Task: estimate the vdW-DF2 result for AcAg₂BS₄ (I222).
Answer: enthalpy of formation -1.00 eV per atom

Task: estimate the HSE06 result for NiPt₃Si₈ (nickel platinum silicide) (Pm-3m).
Answer: enthalpy of formation -0.44 eV per atom

Q: What does PBEsol give for Li₂KInCl₆ (lithium potassium indium chloride) (R-3)?
A: The enthalpy of formation is -1.65 eV per atom.

In the lab, LaNi3Cu2 (P6/mmm) shows a formation enthalpy of -128.3 kJ/mol (298 K).
Task: estimate the optB88-vdW result for intermetallic LaNi₃Cu₂ (P6/mmm) (remark: doubtful: it includes the strain energy of another functional's geometry).
Answer: enthalpy of formation -0.27 eV per atom

Task: estimate the PET-OMAD-S (machine-learned potential) result for B₃P₂N (P3m1).
Answer: enthalpy of formation -0.37 eV per atom

Task: estimate the RPA@r²SCAN result for InB₄PSb₄ (I-4).
Answer: enthalpy of formation 0.24 eV per atom

Q: What does LDA give for ordered Hf₀.₅Zr₀.₅S₂ (P2/m) (remark: doubtful: it includes the strain energy of another functional's geometry)?
A: The enthalpy of formation is -1.67 eV per atom.

Q: What does r²SCAN+D3(BJ) give for Hf₂ZrS₂Se₂Te₂ (C2/m)?
A: The enthalpy of formation is -1.47 eV per atom.

Task: estimate the RPA@r²SCAN result for Cu₂Si (copper silicide) (Fm-3m).
Answer: enthalpy of formation 0.16 eV per atom

Q: What does r2SCAN give for Au₃TaSe₄ (gold tantalum selenide) (P-43m)?
A: The enthalpy of formation is -0.36 eV per atom.

Q: What does r²SCAN-L give for Ti3C2N (I4/mmm)?
A: The enthalpy of formation is -1.33 eV per atom.

Task: estimate the r2SCAN result for Cu₂ZnSiS₃Se (Cm).
Answer: enthalpy of formation -0.64 eV per atom

Q: What does OFR2 give for Ti3Al5 (Fmm2)?
A: The enthalpy of formation is -0.22 eV per atom.

Q: What does LDA give for CaTiF6 (Fm-3m) (remark: doubtful: it includes the strain energy of another functional's geometry)?
A: The enthalpy of formation is -3.85 eV per atom.

Q: What does PET-OMat-S (machine-learned potential) give for Hf2ScMn3Ge3 (Amm2)?
A: The enthalpy of formation is -0.56 eV per atom.

Q: What does HSE06 give for Mg₄MnSe₂Te₃ (Imm2) (remark: not the ground state)?
A: The enthalpy of formation is -1.11 eV per atom.

Q: What does r2SCAN give for Mg₂Ge₂PBiAs₂ (C2)?
A: The enthalpy of formation is -0.25 eV per atom.

Q: What does PBEsol give for ordered Hg₀.₂Zn₀.₈Se₀.₂Te₀.₈ (Cm)?
A: The enthalpy of formation is -0.38 eV per atom.

Task: estimate the PBEsol result for CaTlInBr4 (Cm).
Answer: enthalpy of formation -1.39 eV per atom

Q: What does HSE06 give for intermetallic CoAuAg₂ (R3m)?
A: The enthalpy of formation is 0.02 eV per atom.

Q: What does PET-OMat-S (machine-learned potential) give for intermetallic Ti₆AgSn (P-6m2)?
A: The enthalpy of formation is -0.12 eV per atom.

Q: What does r²SCAN+D3(BJ) give for KNa₄CuO₂Se (P4/mmm)?
A: The enthalpy of formation is -1.27 eV per atom.

Q: What does MACE-MPA-0 (machine-learned potential) give for TaNb3C2Se4 (Cm) (remark: doubtful: it includes the strain energy of another functional's geometry)?
A: The enthalpy of formation is -0.78 eV per atom.

Task: estimate the BEEF-vdW result for TiVS₄ (titanium vanadium sulfide) (P2/m) (remark: doubtful: it relaxed to a cell whose proportions differ from the given one's by over 8%).
Answer: enthalpy of formation -1.10 eV per atom

Task: estimate the PBEsol+SOC result for intermetallic MgPtCuIn (F-43m).
Answer: enthalpy of formation -0.38 eV per atom

Task: estimate the HSE06 result for MgHf3C4 (Pm-3m).
Answer: enthalpy of formation -0.36 eV per atom

Q: What does rVV10 give for InSiTe3 (R-3)?
A: The enthalpy of formation is -0.18 eV per atom.

Q: What does SevenNet-l3i5 (machine-learned potential) give for Pb₅CdS₆ (lead cadmium sulfide) (P-3m1)?
A: The enthalpy of formation is -0.53 eV per atom.

Task: estimate the HSE06 result for SrYAgS₂Se (Cmcm).
Answer: enthalpy of formation -1.75 eV per atom

Q: What does PBEsol give for intermetallic TaTiMn₄ (F-43m)?
A: The enthalpy of formation is -0.29 eV per atom.

Q: What does LDA give for KTlSr₂Br₆ (potassium thallium strontium bromide) (R3)?
A: The enthalpy of formation is -2.03 eV per atom.

Task: estimate the SOGGA11 result for PbHgSe₂ (lead mercury selenide) (P3m1).
Answer: enthalpy of formation -0.31 eV per atom